BN [Fm-3m]
functional: DFT (LDA)
formation energy: -0.17 eV/atom
expt.: BN (phase not stated): formation enthalpy = -252 kJ/mol (298 K)

Ru6PtNi [P-6m2]
functional: DFT-PBEsol
formation energy: 0.08 eV/atom

Hf3Si3N8 [P-6]
functional: RPBE
remark: doubtful: it includes the strain energy of another functional's geometry
formation energy: -0.89 eV/atom

Cd3Zn5S8 [P3m1]
functional: DFT-r2SCAN
formation energy: -0.88 eV/atom

V3Co4NiSi4 [Pm]
functional: DFT-PBE
formation energy: -0.52 eV/atom

NbTi3Si8 [Pmm2]
functional: PET-OMAD-S (machine-learned potential)
formation energy: -0.64 eV/atom

SnSrTi2O6 [Amm2]
functional: TPSS
remark: doubtful: it includes the strain energy of another functional's geometry
formation energy: -2.77 eV/atom

CuSnO3 [C2/m]
functional: rSCAN
remark: doubtful: it includes the strain energy of another functional's geometry
formation energy: -1.30 eV/atom

HgZnS2 [P3m1]
functional: DFT-PBE
remark: doubtful: it includes the strain energy of another functional's geometry
formation energy: -0.43 eV/atom

Cu4AlGa3O8 [P-3m1]
functional: DFT-PBE
formation energy: -1.48 eV/atom

BeZnS2 [P3m1]
functional: PBE+D3(BJ)
formation energy: -0.96 eV/atom

Cs2SnPbCl6 [P4/mmm]
functional: PBEsol+D3(BJ)
remark: doubtful: it includes the strain energy of another functional's geometry
formation energy: -1.61 eV/atom

Hf4Ti4Co7In15 [Imm2]
functional: DFT-PBE
formation energy: -0.08 eV/atom

SnGe2SiO8 [Pmmm]
functional: MACE-MPA-0 (machine-learned potential)
formation energy: -1.94 eV/atom

PdNiSi [P3m1]
functional: DFT-PBE
formation energy: -0.47 eV/atom

Ge2BiSbTe5 [R3m]
functional: rev-vdW-DF2
formation energy: -0.12 eV/atom

WSnTe4 [P3m1]
functional: DFT-r2SCAN
remark: doubtful: it includes the strain energy of another functional's geometry
formation energy: 0.09 eV/atom

CrFeBSb [Pmn2_1]
functional: DFT-PBE
formation energy: 0.23 eV/atom

SnCSi6 [R3m]
functional: LAK
remark: doubtful: it includes the strain energy of another functional's geometry
formation energy: 0.33 eV/atom

Pb2HfTiO6 [P4/mmm]
functional: vdW-DF2
remark: doubtful: it includes the strain energy of another functional's geometry
formation energy: -2.80 eV/atom

HfZrO4 [C2/m]
functional: DFT-r2SCAN
remark: doubtful: it includes the strain energy of another functional's geometry
formation energy: -3.73 eV/atom

T′-La2PdO4 [I4/mmm]
functional: DFT-PBEsol
formation energy: -2.64 eV/atom

ThAu2Al2 [P4/nmm]
functional: TPSS
formation energy: -0.70 eV/atom

HfTeF2 [P4/mmm]
functional: TPSS
formation energy: -2.47 eV/atom

LaScAl2O6 [R3]
functional: MACE-MPA-0+D3(BJ) (machine-learned potential)
formation energy: -3.49 eV/atom

SnO [Pmn21]
functional: MACE-MPA-0 (machine-learned potential)
remark: doubtful: it includes the strain energy of another functional's geometry
formation energy: -1.33 eV/atom
expt.: SnO (P4/nmm): formation enthalpy = -285 kJ/mol, or -1.477 eV/atom (298 K)

InGa2PAs2 [P3m1]
functional: DFT-PBE
formation energy: -0.29 eV/atom

PbSnSSe [R3m]
functional: DFT-PBEsol
formation energy: -0.49 eV/atom

CoNiSe2 [P-3m1]
functional: MACE-MPA-0 (machine-learned potential)
formation energy: -0.19 eV/atom

Mg4SeTe3 [P3m1]
functional: RPBE
formation energy: -0.98 eV/atom

Ga2LuAlO6 [R3]
functional: DFT-r2SCAN
remark: doubtful: it includes the strain energy of another functional's geometry
formation energy: -2.74 eV/atom

Sm2Co5Ga2 [R-3m]
functional: DFT-PBE
formation energy: -0.28 eV/atom